Simulation summary

Q: What does HSE06 hybrid DFT give for a neutral Sb-site vacancy (site 4 of 4) in In4GaPSb4 (space group Cm) (supercell of 30 atoms)?
A: The computed HOMO-LUMO gap is 0.000 eV.

Q: What does DFT (PBEsol) give for a neutral Ho-site vacancy in zircon-type HoVO4 (supercell of 36 atoms)?
A: The computed HOMO-LUMO gap is 0.000 eV.

Task: estimate the HSE06 hybrid DFT result for P substituting for O (site 1 of 5) in BaV2O6 (space group C222) (1 in 18).
Answer: computed HOMO-LUMO gap 1.648 eV, total spin moment per cell 1 μB and largest atomic spin magnetic moment 0.388 μB

Q: What does optB88-vdW give for In2SbBi (space group P-4m2)?
A: The computed HOMO-LUMO gap is 0.000 eV.

Q: What does rVV10 give for a neutral In vacancy in AuInTe2 (space group Pbcn) (32-atom cell)?
A: The computed HOMO-LUMO gap is 0.000 eV.

Task: estimate the HSE06 hybrid DFT result for a neutral H-site vacancy (site 2 of 5) in InNH5OF4 (space group P-1) (supercell of 24 atoms).
Answer: computed HOMO-LUMO gap 3.999 eV, total spin moment per cell 1 μB and largest atomic spin magnetic moment 0.775 μB

Q: What does DFT-LDA give for gray As?
A: The computed HOMO-LUMO gap is 0.000 eV.

Q: What does HSE06 hybrid DFT give for Zn substituting for Nb in ferroelectric LiNbO3 (space group R3c) (1 in 8)?
A: The computed HOMO-LUMO gap is 2.192 eV, the total spin moment per cell is 3 μB and the largest atomic spin magnetic moment is 0.733 μB.

Task: estimate the HSE06 hybrid DFT result for Si on the N site (site 1 of 3) in InGa3Al2N6 (space group C2) (1 in every 18 substituted).
Answer: computed HOMO-LUMO gap 1.062 eV, total spin moment per cell 1 μB and largest atomic spin magnetic moment 0.218 μB

Q: What does HSE06 hybrid DFT give for a neutral Ge-site vacancy (site 4 of 5) in Ge5Si11 (space group Cm) (supercell of 32 atoms)?
A: The computed HOMO-LUMO gap is 0.000 eV.

Q: What does r2SCAN meta-GGA give for P on the S site (site 1 of 3) in Pt4S4SeTe3 (space group Cm) (1 in every 12 substituted)?
A: The computed HOMO-LUMO gap is 0.000 eV.

Task: estimate the HISS result for a neutral Si-site vacancy (site 3 of 12) in SnGe3Si12 (space group Cm) (supercell of 48 atoms) (remark: doubtful: the moment doesn't fit the electron count, so bands are partly filled on this k-mesh).
Answer: computed HOMO-LUMO gap 0.000 eV, total spin moment per cell 1 μB and largest atomic spin magnetic moment 0.185 μB

Task: estimate the r2SCAN meta-GGA result for CuPbF6 (space group P-1).
Answer: computed HOMO-LUMO gap 0.000 eV

Task: estimate the evGW0@r2SCAN result for P on the S site (site 2 of 2) in KHS (space group Pmc21) (1 in every 8 substituted).
Answer: computed HOMO-LUMO gap 4.051 eV

Task: estimate the MN12-SX result for a neutral Cr-site vacancy (next to 8 Al and 6 Cr) in CrAl (space group Pnma) (supercell of 32 atoms) (remark: doubtful: the moment doesn't fit the electron count, so bands are partly filled on this k-mesh).
Answer: computed HOMO-LUMO gap 0.000 eV, total spin moment per cell 5.5 μB and largest atomic spin magnetic moment 3.366 μB

Task: estimate the r2SCAN meta-GGA result for P on the S site (site 2 of 4) in Ag2CdSnS4 (space group Pm) (1 in every 16 substituted).
Answer: computed HOMO-LUMO gap 0.000 eV